Within revTPSS, the H interstitial in trigonal Ti₅N₆ (P3) is found to have a H binding energy (one added atom) of 1.14 eV, a ΔV_rel(H_i) of -0.9 Å^3 and a change in total magnetic moment of the cell on adding one H atom of 0.00 Bohr magnetons.

Interstitial H in Ti4Co9Al3 (I4/mmm) was studied in r2SCAN, where its H binding energy (one added atom) equals -0.08 eV, its ΔV_rel(H_i) equals 0.2 Å^3, its change in total magnetic moment of the cell on adding one H atom equals -2.63 Bohr magnetons and its decrease in total magnetic moment on adding one H atom equals 2.63 Bohr magnetons.

Within r2SCAN, the H interstitial in tetragonal Fe₃CoRh₄ (P4/mmm) is found to have a H binding energy (one added atom) of -0.47 eV, a ΔV_rel(H_i) of 1.9 Å^3, a change in total magnetic moment of the cell on adding one H atom of -0.49 Bohr magnetons and a decrease in total magnetic moment on adding one H atom of 0.49 Bohr magnetons.

Interstitial H in W7Tc5Zn2Si22 (Cmmm) was studied in r2SCAN, where its H binding energy (one added atom) equals -1.33 eV, its ΔV_rel(H_i) equals 3.7 Å^3 and its change in total magnetic moment of the cell on adding one H atom equals 0.00 Bohr magnetons.

The H interstitial in cubic Ti₁₆Os₁₆Ir₁₆Ga₁₅Ge (I-43m) was studied in r2SCAN, where its H binding energy (one added atom) equals -1.24 eV, its ΔV_rel(H_i) equals 4.4 Å^3 and its change in total magnetic moment of the cell on adding one H atom equals 0.00 Bohr magnetons.

Within r2SCAN, interstitial H in LaNi4Cd (F-43m) is found to have a H binding energy (one added atom) of 0.47 eV, a ΔV_rel(H_i) of 3.7 Å^3 and a change in total magnetic moment of the cell on adding one H atom of -0.67 Bohr magnetons.

Within r2SCAN, the H interstitial in cubic Lu₃ZrC₃ (I4₁32) is found to have a H binding energy (one added atom) of 1.31 eV, a ΔV_rel(H_i) of -1.9 Å^3 and a change in total magnetic moment of the cell on adding one H atom of -0.97 Bohr magnetons.

Interstitial H in ScPt4Al (I4/mmm) was studied in r2SCAN, where its H binding energy (one added atom) equals -0.33 eV, its ΔV_rel(H_i) equals 4.0 Å^3 and its change in total magnetic moment of the cell on adding one H atom equals 0.00 Bohr magnetons.

Interstitial H in PdInSb (Cmce) was studied in r2SCAN, where its H binding energy (one added atom) equals -0.71 eV, its ΔV_rel(H_i) equals 6.7 Å^3 and its change in total magnetic moment of the cell on adding one H atom equals 0.00 Bohr magnetons.

Within r2SCAN, the H interstitial in orthorhombic TiNb₃C₄ (Cmmm) is found to have a H binding energy (one added atom) of -1.38 eV, a ΔV_rel(H_i) of 3.0 Å^3 and a change in total magnetic moment of the cell on adding one H atom of 0.00 Bohr magnetons.

The H interstitial in monoclinic Sc₁₆Pt₇Ge₈ (Pm) was studied in r2SCAN, where its H binding energy (one added atom) equals 1.05 eV, its ΔV_rel(H_i) equals 1.3 Å^3 and its change in total magnetic moment of the cell on adding one H atom equals -1.62 Bohr magnetons.

Interstitial H in Ni4Si7P (P-43m) was studied in r2SCAN, where its H binding energy (one added atom) equals -1.26 eV, its ΔV_rel(H_i) equals 4.3 Å^3 and its change in total magnetic moment of the cell on adding one H atom equals 0.00 Bohr magnetons.

Within r2SCAN, the H interstitial in orthorhombic FeCo₂Si₃ (P2₁2₁2₁) is found to have a H binding energy (one added atom) of -0.99 eV, a ΔV_rel(H_i) of 0.9 Å^3 and a change in total magnetic moment of the cell on adding one H atom of -3.9 Bohr magnetons.

Interstitial H in VOsIrZn (F-43m) was studied in r2SCAN, where its H binding energy (one added atom) equals -1.14 eV and its ΔV_rel(H_i) equals 3.5 Å^3.

The H interstitial in orthorhombic Tm₂ZrNi₂ (Pnnm) was studied in r2SCAN (remark: 4f moments left out), where its H binding energy (one added atom) equals 1.04 eV, its ΔV_rel(H_i) equals 0.9 Å^3 and its change in total magnetic moment of the cell on adding one H atom equals 0.00 Bohr magnetons.

The H interstitial in monoclinic Hf₁₁N₁₅ (C2/m) was studied in r2SCAN, where its H binding energy (one added atom) equals 2.61 eV, its ΔV_rel(H_i) equals -0.3 Å^3 and its change in total magnetic moment of the cell on adding one H atom equals 0.68 Bohr magnetons.

The H interstitial in orthorhombic LiYTe₅ (Cmcm) was studied in r2SCAN, where its H binding energy (one added atom) equals -0.59 eV, its ΔV_rel(H_i) equals 9.5 Å^3 and its change in total magnetic moment of the cell on adding one H atom equals 0.00 Bohr magnetons.

The H interstitial in cubic CoCuBeSi (F-43m) was studied in r2SCAN (remark: in a cell of 24 atoms), where its H binding energy (one added atom) equals -0.83 eV and its ΔV_rel(H_i) equals 4.1 Å^3.

Within r2SCAN, interstitial H in TiNb3Al8 (I4/mmm) is found to have a H binding energy (one added atom) of -0.32 eV, a ΔV_rel(H_i) of 2.2 Å^3 and a change in total magnetic moment of the cell on adding one H atom of 0.00 Bohr magnetons.

Interstitial H in PmBO3 (Pnma) was studied in r2SCAN (remark: 4f moments left out), where its H binding energy (one added atom) equals -2.78 eV, its ΔV_rel(H_i) equals 3.6 Å^3 and its change in total magnetic moment of the cell on adding one H atom equals 1 Bohr magnetons.

Within r2SCAN, the H interstitial in tetragonal Fe₂CoPd₃ (P4/mmm) is found to have a H binding energy (one added atom) of 0.14 eV, a ΔV_rel(H_i) of 1.6 Å^3, a change in total magnetic moment of the cell on adding one H atom of -0.52 Bohr magnetons and a decrease in total magnetic moment on adding one H atom of 0.52 Bohr magnetons.

The H interstitial in B2 nickel beryllide was studied in r2SCAN (remark: in a cell of 16 atoms), where its H binding energy (one added atom) equals -0.77 eV and its ΔV_rel(H_i) equals 3.5 Å^3.

The H interstitial in trigonal Pt₂Al₂Si (P-3m1) was studied in r2SCAN, where its H binding energy (one added atom) equals -0.85 eV, its ΔV_rel(H_i) equals 20.0 Å^3 and its change in total magnetic moment of the cell on adding one H atom equals 0.00 Bohr magnetons.

The H interstitial in tetragonal Ni₄GaSi₇ (I4₁/a) was studied in r2SCAN, where its H binding energy (one added atom) equals -1.64 eV, its ΔV_rel(H_i) equals 3.8 Å^3 and its change in total magnetic moment of the cell on adding one H atom equals 0.00 Bohr magnetons.